Computed values

crystal, system, functional, remark, impurity-induced excess boundary resistance (resistance × area) [fΩ m²], specific resistance [fΩ m²], average electron reflection coefficient [%], Landauer conductance per unit area [×10¹⁵ S/m²]
Sn at the coherent Σ3 (112)[1-10] twin STGB of W (bcc), "replacing W, 8.13 solute atoms per nm²", PBEsol + spin-orbit coupling + Landauer transport, the same calculation in r2SCAN missed its lab check on pure metals' clean boundaries; may not be converged, 1.15, 2.34, 64.7, 0.2762
Σ7(321)[-111] symmetric tilt GB of CsCl-type NiAl with Ti replacing Ni, solute coverage of 3.26 nm⁻², r2SCAN + Landauer transport, this method missed its lab check on pure metals' clean boundaries; may not be converged, 0.322, 1.06, 52.6, 0.4959
Mg at the Σ11 (332) symmetric tilt boundary about [1-10] in fcc Cu, "replacing Cu, 3.34 solute atoms per nm²", r2SCAN + Landauer transport, this method missed its lab check on pure metals' clean boundaries; may not be converged, -0.002, 0.180, 16.8, 0.9333
Ti substituting for Cu at the Σ5 (310)[001] symmetric tilt grain boundary in θ-CuAl2, solute coverage of 1.1 nm⁻², PBEsol + Landauer transport, "the same calculation in r2SCAN missed its lab check on pure metals' clean boundaries; may include another fault beside the boundary; a lower, rearranged form isn't counted; may not be converged", 0.268, 0.715, 40.6, 0.5681